[HSE06 on r²SCAN geometries] low-density a-InGaZnO4 (ρ = 4.75 g/cm³), Ga atom (bonded to 4 O at 1.81 to 1.91 Å) (the lower in coupling of 2 such), defect-free, quenched sample 2 (remark: such values missed their lab check; a learned potential made the glass): C_Q (e²qQ/h) of ⁷¹Ga = -14.3 MHz
[LAK on r²SCAN geometries] amorphous In-Ga-Zn oxide (In:Ga:Zn = 10:1:1), Ga atom (bonded to 5 O at 1.83 to 2.11 Å), defect-free, quenched sample 2 (remark: such values missed their lab check; a learned potential made the glass): C_Q (e²qQ/h) of ⁷¹Ga = 16.6 MHz
[LAK on r²SCAN geometries] gallium zinc oxide (amorphous, 1 Ga per 2 Zn), Ga atom (bonded to 4 O at 1.81 to 1.88 Å) (the higher in coupling of 2 such), defect-free, quenched sample 1 (remark: such values missed their lab check; a learned potential made the glass): C_Q (e²qQ/h) of ⁷¹Ga = 15.5 MHz
[LAK on r²SCAN geometries] a-InGaZnO (In:Ga:Zn = 1:3:6), Ga atom (neighbours O at 1.80, 1.84 and 1.93 Å; H at 1.60 Å; nearest metal Zn at 2.95 Å; 1.6 Å from the defect) at interstitial H (charge -1; as H on metal; nearest metals Ga at 1.6 Å, Zn at 1.9 Å, Zn at 2.6 Å, Ga at 2.7 Å and Ga at 3.1 Å) (remark: such values missed their lab check; a learned potential made the glass; usually not the lowest form at this charge): C_Q (e²qQ/h) of ⁷¹Ga = -21.9 MHz, EFG asymmetry parameter η = 0.61
[HSE06 on r²SCAN geometries] a-InGaZnO (In:Ga:Zn = 1:3:2), Ga atom (bonded to 5 O; 3.66 Å from the defect) at an O vacancy holding one H (charge -1; as H on metal; the missing O was bonded to 3 Ga and 1 Zn; nearest metals Ga at 2.0 Å, Ga at 2.2 Å, Ga at 2.4 Å, Zn at 2.4 Å and Ga at 3.0 Å) (remark: such values missed their lab check; a learned potential made the glass; it may ionize in a larger cell; metals trap two of the electrons, and in HSE06 such forms are almost never as stable as charge +1; includes a lasting rearrangement of the glass): C_Q (e²qQ/h) of ⁷¹Ga = -10.3 MHz
[LAK on r²SCAN geometries] indium gallium oxide (amorphous, 1 In per 5 Ga), Ga atom (bonded to 4 O; 2.55 Å from the defect) at interstitial H (charge +1; as a hydroxyl; nearest metals Ga at 2.4 Å, Ga at 2.5 Å, In at 2.7 Å, Ga at 2.8 Å and Ga at 3.0 Å) (remark: such values missed their lab check; a learned potential made the glass): C_Q (e²qQ/h) of ⁷¹Ga = 16.4 MHz
[LAK on r²SCAN geometries] gallium zinc oxide (amorphous, 5 Ga per 1 Zn), Ga atom (bonded to 4 O; to 5 O without the defect; 2.86 Å from the defect) at an O vacancy holding one H (charge -1; as H on metal; the missing O was bonded to 2 Ga and 2 Zn; nearest metals Ga at 1.4 Å, Ga at 1.7 Å, Ga at 2.1 Å, Ga at 3.0 Å and Ga at 3.6 Å) (remark: such values missed their lab check; a learned potential made the glass; metals trap two of the electrons, and in HSE06 such forms are almost never as stable as charge +1): C_Q (e²qQ/h) of ⁷¹Ga = 21.1 MHz
[HSE06 on r²SCAN geometries] a-InGaZnO (In:Ga:Zn = 1:2:1), Ga atom (bonded to 5 O; 3.58 Å from the defect) at an O vacancy holding two H (charge +2; as one H on metal and a hydroxyl; the missing O was bonded to 1 Ga and 3 Zn; nearest metals Zn at 1.8 Å, Zn at 1.9 Å, Zn at 2.1 Å, Ga at 2.4 Å and In at 3.4 Å) (remark: such values missed their lab check; a learned potential made the glass): C_Q (e²qQ/h) of ⁷¹Ga = 11.9 MHz
[HSE06 on r²SCAN geometries] amorphous Ga2O3, Ga atom (bonded to 4 O; 2.61 Å from the defect) at an O vacancy holding one H (charge +1; as H on metal; the missing O was bonded to 3 Ga; nearest metals Ga at 1.8 Å, Ga at 1.8 Å, Ga at 2.6 Å, Ga at 3.1 Å and Ga at 3.4 Å) (remark: such values missed their lab check; a learned potential made the glass): C_Q (e²qQ/h) of ⁷¹Ga = -29.1 MHz
[LAK on r²SCAN geometries] amorphous In-Ga-Zn oxide (In:Ga:Zn = 3:1:2), Ga atom (bonded to 4 O; 3.89 Å from the defect) at interstitial H (charge -1; as a hydroxyl; nearest metals Ga at 2.4 Å, In at 2.6 Å, In at 2.7 Å, Zn at 3.3 Å and In at 3.6 Å) (remark: such values missed their lab check; a learned potential made the glass; it may ionize in a larger cell; metals trap two of the electrons, and in HSE06 such forms are almost never as stable as charge +1): C_Q (e²qQ/h) of ⁷¹Ga = 11.5 MHz
[HSE06 on r²SCAN geometries] indium gallium oxide (amorphous, 1 In per 1 Ga), Ga atom (bonded to 4 O; 3.04 Å from the defect) at an O vacancy (charge 0; the missing O was bonded to 2 In and 1 Ga; nearest metals In at 1.8 Å, In at 2.3 Å, Ga at 3.0 Å, Ga at 3.1 Å and Ga at 3.3 Å) (remark: such values missed their lab check; a learned potential made the glass; the sign means little, as η is near 1): C_Q (e²qQ/h) of ⁷¹Ga = -13.0 MHz
[HSE06 on r²SCAN geometries] amorphous In-Ga-Zn oxide (In:Ga:Zn = 2:1:1), Ga atom (bonded to 4 O; 3.56 Å from the defect) at an O vacancy (charge +2; the missing O was bonded to 1 In, 1 Ga and 2 Zn; nearest metals Zn at 1.9 Å, In at 2.4 Å, Zn at 2.8 Å, Ga at 2.8 Å and Ga at 3.6 Å) (remark: such values missed their lab check; a learned potential made the glass; includes a lasting rearrangement of the glass): C_Q (e²qQ/h) of ⁷¹Ga = -14.3 MHz
[DFT-r2SCAN] a-InGaZnO (In:Ga:Zn = 1:4:1), Ga atom (bonded to 5 O at 1.85 to 2.12 Å), defect-free, quenched sample 2 (remark: such values missed their lab check; a learned potential made the glass): C_Q (e²qQ/h) of ⁷¹Ga = 10.8 MHz, EFG asymmetry parameter η = 0.18
[HSE06 on r²SCAN geometries] amorphous In-Ga-Zn oxide (In:Ga:Zn = 2:1:2), Ga atom (bonded to 4 O; 3.91 Å from the defect) at interstitial H (charge -1; as H on metal; nearest metals Zn at 1.6 Å, In at 2.0 Å, Zn at 2.8 Å, Zn at 3.5 Å and Zn at 3.6 Å) (remark: such values missed their lab check; a learned potential made the glass; usually not the lowest form at this charge): C_Q (e²qQ/h) of ⁷¹Ga = 23.9 MHz
[LAK on r²SCAN geometries] indium gallium oxide (amorphous, 3 In per 1 Ga), Ga atom (bonded to 4 O; to 5 O without the defect; 3.62 Å from the defect) at an O vacancy (charge 0; the missing O was bonded to 4 In; nearest metals In at 1.8 Å, In at 2.2 Å, In at 2.3 Å, In at 2.4 Å and Ga at 3.6 Å) (remark: such values missed their lab check; a learned potential made the glass): C_Q (e²qQ/h) of ⁷¹Ga = 18.3 MHz
[LAK on r²SCAN geometries] gallium zinc oxide (amorphous, 2 Ga per 1 Zn), Ga atom (bonded to 4 O; 3.57 Å from the defect) at an O vacancy (charge 0; the missing O was bonded to 3 Ga; nearest metals Ga at 1.4 Å, Ga at 1.6 Å, Ga at 2.3 Å, Ga at 3.4 Å and Zn at 3.4 Å) (remark: such values missed their lab check; a learned potential made the glass): C_Q (e²qQ/h) of ⁷¹Ga = -10.4 MHz
[LAK on r²SCAN geometries] indium gallium oxide (amorphous, 2 In per 1 Ga), Ga atom (bonded to 4 O; 3.79 Å from the defect) at interstitial H (charge -1; as a hydroxyl; nearest metals Ga at 2.4 Å, In at 2.7 Å, In at 2.8 Å, In at 2.8 Å and In at 3.2 Å) (remark: such values missed their lab check; a learned potential made the glass; it may ionize in a larger cell; metals trap two of the electrons, and in HSE06 such forms are almost never as stable as charge +1): C_Q (e²qQ/h) of ⁷¹Ga = 18.1 MHz
[DFT-r2SCAN] amorphous In-Ga-Zn oxide (In:Ga:Zn = 2:1:3), Ga atom (bonded to 5 O; to 4 O without the defect; 3.45 Å from the defect) at interstitial H (charge -1; as a hydroxyl; nearest metals Zn at 2.5 Å, Zn at 2.6 Å, In at 2.7 Å, In at 2.9 Å and Zn at 2.9 Å) (remark: such values missed their lab check; a learned potential made the glass; it may ionize in a larger cell; metals trap two of the electrons, and in HSE06 such forms are almost never as stable as charge +1): C_Q (e²qQ/h) of ⁷¹Ga = -18.7 MHz, EFG asymmetry parameter η = 0.33
[DFT-r2SCAN] gallium zinc oxide (amorphous, 1 Ga per 1 Zn), Ga atom (bonded to 4 O; 2.52 Å from the defect) at interstitial H (charge -1; as a hydroxyl; nearest metals Ga at 2.4 Å, Ga at 2.5 Å, Zn at 2.5 Å, Ga at 2.7 Å and Ga at 2.9 Å) (remark: such values missed their lab check; a learned potential made the glass; metals trap two of the electrons, and in HSE06 such forms are almost never as stable as charge +1; includes a lasting rearrangement of the glass; the sign means little, as η is near 1): C_Q (e²qQ/h) of ⁷¹Ga = -19.2 MHz, EFG asymmetry parameter η = 1
[DFT-r2SCAN] a-InGaZnO (In:Ga:Zn = 4:1:1), Ga atom (bonded to 5 O; 3.75 Å from the defect) at an O vacancy (charge +2; the missing O was bonded to 3 In and 1 Ga; nearest metals Ga at 2.1 Å, In at 2.5 Å, In at 2.5 Å, In at 2.6 Å and Zn at 2.8 Å) (remark: such values missed their lab check; a learned potential made the glass): C_Q (e²qQ/h) of ⁷¹Ga = 7.6 MHz, EFG asymmetry parameter η = 0.59